orthorhombic MgFeCrO4 in Imma was studied in Boltzmann equation in r2SCAN+U, where its κC/(κP + κC) at T = 300 K (r2SCAN+U phonon BTE) equals 1.33 % and its mean fractional phonon linewidth ⟨Γ/ω⟩ at T = 300 K from r²SCAN+U equals 0.9 %.

Within DFT-r2SCAN, Li6Hg3In in P21/m is found to have a Fermi velocity (RMS average) of 7.55 10⁵ m/s, a plasma energy along the a direction of 4.61 eV, a ħω_p,b of 5.38 eV and a plasma frequency ωp along c of 4.25 eV.

hexagonal Hf3N in P6322 was studied in the bands' velocities (r2SCAN, with PBEsol's spin-orbit correction), where its plasma energy ħω_p calculated with r2SCAN, including any SOC shift equals 2.01 eV.

Within phonons alone in r2SCAN, at 300 K, orthorhombic Dy2Hg3Sn3 in Pmmm is found to have a mean free path of conduction electrons at 300 K with the r2SCAN meta-GGA of 5.3 nm.

Within DFT-r2SCAN, monoclinic CoTeO4 in P21/c is found to have a D_calc of 6.26 g/cm3, a signed distance to the hull of all other phases (positive above) of 12 meV atom⁻¹ and an E_coh per atom of 4.19 eV/atom.

orthorhombic Ag2CuAsS4 in Pmn21 was studied in DFT-r2SCAN (remark: without LO-TO splitting), where its highest Γ-point phonon frequency equals 375 cm-1.

TiRh2Be in Fm-3m was studied in DFT-r2SCAN, where its formation energy equals -0.87 eV/atom.

Within DFT-r2SCAN, Li2CaSiS4 in I-42m is found to have a V/N of 19.3 Å^3/atom.

Within Boltzmann equation in r2SCAN, trigonal ordered Mg0.2Zn0.8Se in P3m1 is found to have an anisotropy factor κ_lat(max)/κ_lat(min) at T = 300 K from the BTE with the r2SCAN meta-GGA of 1.55, a minimum principal component of κph(300 K) from the BTE at the r²SCAN level of 8.79 W/mK, a mean relative phonon linewidth at 300 K (BTE, r2SCAN) of 0.80 %, a κl,avg (300 K, phonon BTE, r2SCAN) of 12.01 W/mK and a direction-averaged κL (r2SCAN, 300 K, 20 nm grains) of 3.17 W/mK.

LaWN3 in R3c was studied in r2SCAN+rVV10, where its bulk elastic modulus equals 193 GPa.

tetragonal Fe5Ni2 in I4/mmm was studied in DFT-r2SCAN (remark: the magnetic order is undecided), where its magnetic moment per atom equals 2.16 μB per atom.

The (1 1 0) surface plane of tetragonal Cu3SbSe4 in I-42m was studied in r2SCAN+rVV10, where its γ_surf equals 0.45 J/m2.

orthorhombic ordered Sn0.875Ge0.125O2 in Immm was studied in Boltzmann equation in r2SCAN, where its anisotropy factor κ_lat(max)/κ_lat(min) at T = 300 K from the BTE with the r2SCAN meta-GGA equals 1.19, its minimum principal component of κph(300 K) from the BTE at the r²SCAN level equals 24.39 W/mK, its mean relative phonon linewidth at 300 K (BTE, r2SCAN) equals 0.90 % and its κl,avg (300 K, phonon BTE, r2SCAN) equals 26.22 W/mK.

Ta4SiB in P4/mcc was studied in DFT-r2SCAN, where its V/N equals 14.8 Å^3/atom.

rhombohedral Na12LiTl6 in R-3 was studied in r2SCAN+rVV10, where its bulk elastic modulus equals 16 GPa.

tetragonal AgMg2AlS4 in I-42m was studied in derived from AMSET without the carriers' screening of phonons (r2SCAN's bands fitted to HSE06's, with spin-orbit coupling), and from the phonons' Boltzmann equation (r2SCAN), where its peak n-type ZT at 600 K with the lattice thermal conductivity scaled from 300 K equals 0.1107.

Within DFT-r2SCAN, tetragonal TaVO4 in I41md is found to have a D_calc of 7.41 g/cm3, a signed distance to the hull of all other phases (positive above) of -38 meV atom⁻¹ and an E_coh per atom of 6.92 eV/atom.

Ca3NbO6 in Cmc21 was studied in HSE06, on the structure from r2SCAN, of the electrons alone, at long wavelengths, where its birefringence δ equals 1.550 and its index of refraction equals 2.393.

Within DFT-r2SCAN, SiS2 in P42/mnm is found to have a magnetic moment per atom of 0.00 μB per atom.

The (331) surface of Os in Fm-3m was studied in DFT-r2SCAN, where its work function equals 4.76 eV. As measured, Os (P63/mmc) has a work function of 5.93 eV (thermionic).

tetragonal DyIr2Si2 in I4/mmm was studied in DFT-r2SCAN, where its formation energy equals -1.18 eV/atom.

monoclinic lithium nickelate in C2/m (bands: r2scan, kelvin: 600) was studied in r2SCAN+DMFT on the frontier bands at 600 K, where its z component of the instantaneous local moment in frontier-band DMFT equals 1 μB.

monoclinic In6Se7 in P21/m was studied in DFT-HSE06, where its magnetic moment per atom equals 0.00 μB per atom.

Within DFT-r2SCAN, Ca2Y2Al4O11 in Cm is found to have a formation energy of -3.42 eV/atom.